First-principles data

According to HSE, Li3MnTeO6 (#5) has a magnitude of the largest Mn magnetic moment within atomic spheres of 3.32 μB. At the HSE level, K2UBr2Cl4 (C2/m) shows a magnitude of the largest U magnetic moment within atomic spheres of 1.87 μB. According to HSE, V3WS6 (P6322) has a magnitude of the largest V magnetic moment within atomic spheres of 1.45 μB and a magnitude of the largest W magnetic moment within atomic spheres of 0.54 μB. According to HSE, In2V2O7 (#8) has a magnitude of the largest V magnetic moment within atomic spheres of 0.79 μB. According to HSE, CrSnAsO6 (#102) has a magnitude of the largest Cr magnetic moment within atomic spheres of 2.45 μB. At the HSE level, C16H28CuN4O14 (P-1) shows a magnitude of the largest Cu magnetic moment within atomic spheres of 0.76 μB. At the HSE level, Au2F5 (#2) shows a magnitude of the largest Au magnetic moment within atomic spheres of 0.55 μB. According to HSE, C2H14CuF8N2O4V2 (P-1) has a magnitude of the largest Cu magnetic moment within atomic spheres of 0.81 μB, a magnitude of the largest V magnetic moment within atomic spheres of 0.73 μB and a magnitude of the largest O magnetic moment within atomic spheres of 0.10 μB. According to HSE, TlCo(SO4)2 (C2/m) has a magnitude of the largest Co magnetic moment within atomic spheres of 3.15 μB. According to HSE, CsNiInF6 (Imma) has a magnitude of the largest Ni magnetic moment within atomic spheres of 1.75 μB. According to HSE, RaSrCu2O4 (#123) has a magnitude of the largest Cu magnetic moment within atomic spheres of 0.63 μB. At the HSE level, NaMnZr2F11 (#12) shows a magnitude of the largest Mn magnetic moment within atomic spheres of 4.29 μB. At the HSE level, MgNiF5 (P21/c) shows a magnitude of the largest Ni magnetic moment within atomic spheres of 0.86 μB. At the HSE level, Ca2NbVO6 (P21/c) shows a magnitude of the largest V magnetic moment within atomic spheres of 1.49 μB. According to HSE, Li3Fe2GaO6 (P-3m1) has a magnitude of the largest Fe magnetic moment within atomic spheres of 4.04 μB and a magnitude of the largest O magnetic moment within atomic spheres of 0.33 μB. According to HSE, K5PoO6 (#12) has a magnitude of the largest O magnetic moment within atomic spheres of 0.29 μB.